At the PBE level, NbAg3 (Pm-3m, no. 221) shows a lowest optical phonon at the zone centre (negative if imaginary) of 63.32 cm⁻¹.
At the PET-OMAD-S (machine-learned potential) level, monoclinic NaOH (P21/m) (+3% uniaxial strain along [010]) shows a lowest optical phonon at the zone centre (negative if imaginary) of -109.4 cm⁻¹.
At the PBEsol+D3(BJ) level, Hg2SSe (P3m1, no. 156) shows a lowest optical phonon at the zone centre (negative if imaginary) of 13.46 cm⁻¹.
At the r2SCAN+D3(BJ) level, scandium tantalate (P-4m2, no. 115) shows a lowest optical phonon at the zone centre (negative if imaginary) of -135.3 cm⁻¹.
According to MACE-MPA-0 (machine-learned potential), LaBiSc2O6 (R32, no. 155) has a lowest optical phonon at the zone centre (negative if imaginary) of -112.3 cm⁻¹.
At the SevenNet-l3i5 (machine-learned potential) level, Sr2PbTiO6 (P4mm, no. 99) shows a lowest optical phonon at the zone centre (negative if imaginary) of 54.96 cm⁻¹.
According to MACE-MPA-0+D3(BJ) (machine-learned potential), GeC (P63/mmc) (at 2 GPa) has a lowest optical phonon at the zone centre (negative if imaginary) of -87.21 cm⁻¹.
According to r2SCAN, YSn3 (Fm-3m) (on the lattice of YCd3) has a lowest optical phonon at the zone centre (negative if imaginary) of 107.6 cm⁻¹.
At the PET-MAD-S 1.6 (machine-learned potential) level, In2AlAs2Sb (P3m1, no. 156) (at a pressure of 1 GPa) shows a lowest optical phonon at the zone centre (negative if imaginary) of 34.74 cm⁻¹.
According to PET-OMAD-S (machine-learned potential), SrCaW2Se6 (P4/mmm) has a lowest optical phonon at the zone centre (negative if imaginary) of -95.04 cm⁻¹.
At the PET-MAD-S 1.6 (machine-learned potential) level, Al5NP2As2 (R3m, no. 160) shows a lowest optical phonon at the zone centre (negative if imaginary) of 63.19 cm⁻¹.
At the PBEsol level, KCd4P3 (R-3m, no. 166) (-1.5% isotropic strain within the (0001) plane) shows a lowest optical phonon at the zone centre (negative if imaginary) of 43.04 cm⁻¹.